BeO₂ (beryllium peroxide) (space group #205) by DFT-LDA => bulk modulus K 231 GPa